Formula & Space group & System & Functional & Remark & Mean electron effective mass [electron masses] \\
\hline
Sn2Ge2SSe2Te & Pm & 2 + 2 superlattice & GLLB-SC & - & 0.49 \\
rhombohedral K₂ClI & #166 & - & GGA-PBE & - & 0.40 \\
CdHgTe2 & P2 & 2 + 2 superlattice & GGA-PBE & doubtful: the gap is so narrow that the bands may be inverted & 0.18 \\
InAlGaN3 & Pmm2 & 2 + 2 superlattice & PBEsol+D3(BJ) & - & 0.14 \\
CsSnBrI2 perovskite & P4/mmm & - & LAK & - & 0.07 \\
ScInAlGaO6 & R3 & 1 + 1 superlattice & GGA-PBE & - & 0.34 \\
trigonal MgCdZn₂O₄ & #156 & (1+1) SL & PW91 & - & 0.17 \\
orthorhombic Al₃PAs₂ & #44 & - & r²SCAN & doubtful & 0.32 \\